DFT results

β-Si3N4 (P63/m), averaged over directions; HSE06 (partly with r²SCAN force constants) + Boltzmann transport (3- and 4-phonon and isotope scattering) (remark: the same calculation in r2SCAN missed its lab check; this method makes the pure crystal's conductivity far too high); lattice thermal conductivity κL at 300 K for a boundary mean free path of 20 nm: 25.2 W/mK; lattice thermal conductivity κL at 300 K for a boundary mean free path of 100 nm: 67.0 W/mK; lattice thermal conductivity κL at 300 K for a boundary mean free path of 1000 nm: 144 W/mK
baddeleyite-type hafnium oxide, substitutional calcium impurity at the hafnium site, charge -2, no free-carrier scattering, 1e20 defects/cm³, axes a < b < c; HSE06 (partly with r²SCAN force constants) + T-matrix and Boltzmann transport (remark: the same calculation in r2SCAN missed its lab check on dopants that give free carriers; the defect's scattering is probably a little low; the host's anharmonic force constants fit less well than usual); lattice thermal conductivity along the a axis at 300 K: 11.9 W/mK; κL along b at 300 K: 12.7 W/mK; phonon thermal conductivity normal to the (001) plane at 300 K: 10.1 W/mK
wurtzite AlN (P63mc), Sb on Al's site, charge -2, no free-carrier scattering, 1e20 defects/cm³, averaged over directions; r²SCAN + T-matrix and Boltzmann transport (remark: this method missed its lab check on dopants that give free carriers; the defect's scattering is probably a little low); κL (300 K, defect IFC perturbation only): 111 W/mK
zinc-blende indium phosphide (F-43m), substitutional fluorine impurity at the phosphorus site, neutral, F relaxed off the site, like an interstitial beside a vacancy; PBEsol (partly with r²SCAN force constants) + T-matrix and Boltzmann transport (remark: the same calculation in r2SCAN missed its lab check; rough, as it's largely extrapolated to long waves; rough, as an atom is too loosely held to be harmonic); phononic thermal conductivity at 300 K with 1 × 10²¹ defects per cubic centimetre: 4.53 W/mK
cubic boron nitride (F-43m), substitutional hydrogen impurity at the nitrogen site, charge -2, H relaxed off the site, like an interstitial beside a vacancy, no free-carrier scattering, 1e20 defects/cm³; HSE06 (partly with r²SCAN force constants) + T-matrix and Boltzmann transport (remark: the same calculation in r2SCAN missed its lab check on dopants that give free carriers; the defect's scattering is probably a little low; from a small supercell, whose images affect the defect strongly); lattice thermal conductivity κL at 300 K for a boundary mean free path of 20 nm: 54.4 W/mK; lattice thermal conductivity κL at 300 K for a boundary mean free path of 100 nm: 125 W/mK; lattice thermal conductivity κL at 300 K for a boundary mean free path of 1000 nm: 227 W/mK
monoclinic gallium oxide, substitutional gold impurity at the gallium site, octahedral Ga site, charge +2, no free-carrier scattering, 1e20 defects/cm³, axes b < c < a; HSE06 (partly with r²SCAN force constants) + T-matrix and Boltzmann transport (remark: the same calculation in r2SCAN missed its lab check on dopants that give free carriers; the defect's scattering is probably a little low); lattice thermal conductivity along the a axis at 300 K: 10.8 W/mK; κL along b at 300 K: 16.8 W/mK; phonon thermal conductivity normal to the (001) plane at 300 K: 14.3 W/mK
diamond (carbon), substitutional manganese, charge +1, 2 unpaired electrons, no free-carrier scattering, 1e20 defects/cm³; PBEsol (partly with r²SCAN force constants) + T-matrix and Boltzmann transport (remark: the same calculation in r2SCAN missed its lab check on dopants that give free carriers; leaves out scattering by the defect's spin or reorientation; from a small supercell, whose images affect the defect strongly); phonon thermal conductivity at 300 K with the defect's mass mismatch but unchanged force constants: 689 W/mK; κL (300 K, defect IFC perturbation only): 739 W/mK
cubic boron arsenide (F-43m), substitutional molybdenum impurity at the boron site, charge +1, 2 unpaired electrons, no free-carrier scattering; PBEsol (partly with r²SCAN force constants) + T-matrix and Boltzmann transport (remark: the same calculation in r2SCAN missed its lab check on dopants that give free carriers; leaves out scattering by the defect's spin or reorientation; rough, as it's largely extrapolated to long waves; from a small supercell, whose images affect the defect strongly); phononic thermal conductivity at 300 K with 1 × 10²¹ defects per cubic centimetre: 32.6 W/mK
α-alumina, substitutional germanium impurity at the aluminum site, charge -1, no free-carrier scattering, 1e20 defects/cm³, averaged over directions; PBEsol (partly with r²SCAN force constants) + T-matrix and Boltzmann transport (remark: the same calculation in r2SCAN missed its lab check on dopants that give free carriers; the defect's scattering is probably a little low); lattice thermal conductivity κL at 300 K for a boundary mean free path of 20 nm: 10.3 W/mK; lattice thermal conductivity κL at 300 K for a boundary mean free path of 100 nm: 15.6 W/mK; lattice thermal conductivity κL at 300 K for a boundary mean free path of 1000 nm: 22.2 W/mK
4H-silicon carbide, substitutional chromium impurity at the silicon site, 4H polytype, hexagonal (h) Si site, neutral, 2 unpaired electrons, 1e20 defects/cm³; r²SCAN + T-matrix and Boltzmann transport (remark: this method missed its lab check; leaves out scattering by the defect's spin or reorientation); 300 K lattice thermal conductivity k⊥c: 258 W/mK; c-axis lattice thermal conductivity κL at 300 K: 227 W/mK
zinc-blende GaP (F-43m), vacancy on Ga's site, charge -3, no free-carrier scattering, 1e20 defects/cm³; HSE06 (partly with r²SCAN force constants) + T-matrix and Boltzmann transport (remark: the same calculation in r2SCAN missed its lab check on dopants that give free carriers; the defect's scattering is probably a little low; the change in the bonds probably reaches beyond the atoms calculated; from a small supercell, whose images affect the defect strongly; a lower structure may have been missed; this charge state may not be the stable one); lattice thermal conductivity κL at 300 K for a boundary mean free path of 20 nm: 5.50 W/mK; lattice thermal conductivity κL at 300 K for a boundary mean free path of 100 nm: 10.3 W/mK; lattice thermal conductivity κL at 300 K for a boundary mean free path of 1000 nm: 18.5 W/mK
zinc-blende aluminum arsenide (F-43m), iron interstitial, neutral, 2 unpaired electrons; PBEsol (partly with r²SCAN force constants) + T-matrix and Boltzmann transport (remark: the same calculation in r2SCAN missed its lab check; leaves out scattering by the defect's spin or reorientation); lattice thermal conductivity κL (300 K, 1e17 defects/cm³): 70.5 W/mK; κph (T = 300 K, n_def = 1 × 10¹⁸ cm⁻³): 69.7 W/mK; lattice heat conductivity for 1 × 10¹⁹ defects per cubic centimeter at 300 K: 63.3 W/mK; κL at 300 K with 1 × 10²⁰ defects/cm³: 38.5 W/mK; phononic thermal conductivity at 300 K with 1 × 10²¹ defects per cubic centimetre: 14.8 W/mK
cubic gallium arsenide, substitutional bromine impurity at the arsenic site, charge +2, no free-carrier scattering, 1e20 defects/cm³; HSE06 (partly with r²SCAN force constants) + T-matrix and Boltzmann transport (remark: the same calculation in r2SCAN missed its lab check on dopants that give free carriers; the defect's scattering is probably a little low); κL (300 K, defect IFC perturbation only): 25.5 W/mK
rhombohedral indium gallium zinc oxide (R3m), O vacancy, ordered model, (1 Zn + 3 In)-coordinated O site, neutral, 1e20 defects/cm³, averaged over directions; r²SCAN + T-matrix and Boltzmann transport (remark: this method missed its lab check; the real, disordered material conducts heat much less well; a lower structure may have been missed; this charge state may not be the stable one); lattice thermal conductivity κL at 300 K for a boundary mean free path of 20 nm: 5.00 W/mK; lattice thermal conductivity κL at 300 K for a boundary mean free path of 100 nm: 7.82 W/mK; lattice thermal conductivity κL at 300 K for a boundary mean free path of 1000 nm: 11.8 W/mK
zinc-blende indium arsenide, substitutional yttrium impurity at the indium site, neutral, 1e20 defects/cm³; HSE06 (partly with r²SCAN force constants) + T-matrix and Boltzmann transport (remark: the same calculation in r2SCAN missed its lab check); phonon thermal conductivity at 300 K with the defect's mass mismatch but unchanged force constants: 26.2 W/mK; κL (300 K, defect IFC perturbation only): 15.0 W/mK
diamond-cubic germanium, substitutional cadmium, charge -2, no free-carrier scattering, 1e20 defects/cm³; PBEsol (partly with r²SCAN force constants) + T-matrix and Boltzmann transport (remark: the same calculation in r2SCAN missed its lab check on dopants that give free carriers; the host's gap nearly or wholly closes in this functional; sensitive to a small gap between the defect's levels); lattice thermal conductivity κL at 300 K for a boundary mean free path of 20 nm: 5.62 W/mK; lattice thermal conductivity κL at 300 K for a boundary mean free path of 100 nm: 10.1 W/mK; lattice thermal conductivity κL at 300 K for a boundary mean free path of 1000 nm: 16.7 W/mK